| Formula | Symmetry | Case | Functional | Remark | Result |
|---|---|---|---|---|---|
| La3RhCd3Sn2 | P-62m | - | DFT (PBEsol) | - | mean density of states in a window of roughly ±0.2 eV centred on EF 0.460 states/eV per atom |
| Pb3Ag7 | C2/m, #12 | - | r2SCAN meta-GGA | - | mean density of states in a window of roughly ±0.2 eV centred on EF 0.306 states/eV per atom |
| In5Cu2Ag | Cm, #8 | (001) biaxial strain, ε = -1.6% | r2SCAN meta-GGA | doubtful: the k-mesh, or the interpolation on it, may be too coarse | mean density of states in a window of roughly ±0.2 eV centred on EF 0.318 states/eV per atom |
| Al2Ga2N3P | Cm, #8 | - | MS2 | - | mean density of states in a window of roughly ±0.2 eV centred on EF 0.025 states/eV per atom |
| CuAgCl6 | R-3, #148 | - | GFN1-xTB (tight binding) | - | mean density of states in a window of roughly ±0.2 eV centred on EF 0.444 states/eV per atom |
| AgRu4MoNb2 | P4/mmm, #123 | (001) biaxial strain, ε = -3% | r2SCAN meta-GGA | - | mean density of states in a window of roughly ±0.2 eV centred on EF 0.789 states/eV per atom; average of the two in-plane principal stresses (tension taken as positive) -2.846 GPa |
| Ir4Cr | I4/m, #87 | - | DFT-LDA | - | mean density of states in a window of roughly ±0.2 eV centred on EF 0.938 states/eV per atom |
| Pd3Y2Mg | P4/mmm, #123 | - | r2SCAN meta-GGA | doubtful: the k-mesh, or the interpolation on it, may be too coarse | mean density of states in a window of roughly ±0.2 eV centred on EF 0.442 states/eV per atom |
| Cu2SrGeSb2 | P-3m1, #164 | (0001) biaxial strain, ε = +2% | DFT (PBEsol) | - | mean density of states in a window of roughly ±0.2 eV centred on EF 0.168 states/eV per atom; E(ε) − E(0) 6.681 meV/atom; average of the two in-plane principal stresses (tension taken as positive) 2.400 GPa |
| Cd4SrGe3 | P4/mmm, #123 | - | HSE06 hybrid DFT | - | mean density of states in a window of roughly ±0.2 eV centred on EF 0.160 states/eV per atom |
| Zn2IrMgO6 | R3, #146 | at a pressure of 10 GPa | r2SCAN meta-GGA | - | mean density of states in a window of roughly ±0.2 eV centred on EF 0.598 states/eV per atom |
| Rh2Al3 | P-3m1 | - | HSE06 hybrid DFT | - | mean density of states in a window of roughly ±0.2 eV centred on EF 0.475 states/eV per atom |
| Rh3Pu | Pm-3m, #221 | (111) biaxial strain, ε = +2.4% | r2SCAN+SOC | - | mean density of states in a window of roughly ±0.2 eV centred on EF 2.698 states/eV per atom; mean carrier speed at the Fermi energy 1.173 10⁵ m/s; E(ε) − E(0) 16.61 meV/atom; average of the two in-plane principal stresses (tension taken as positive) 6.663 GPa |
| NbV2Ge2Si4 | Fmm2 | - | HSE06 hybrid DFT | - | mean density of states in a window of roughly ±0.2 eV centred on EF 0.295 states/eV per atom |
| Ir2Ru3Si5 | C2/m, #12 | - | optB88-vdW | - | mean density of states in a window of roughly ±0.2 eV centred on EF 0.195 states/eV per atom |
| FeSi | P21/c, #14 | ε = +1.6% along [100], all other strain components zero | DFT (PBEsol) | - | mean density of states in a window of roughly ±0.2 eV centred on EF 0.912 states/eV per atom; spin polarization near EF -30.71 %; maximum local spin moment 0.846 μ_B; E(ε) − E(0) 3.524 meV/atom; σ (uniaxial, tension positive) 6.666 GPa |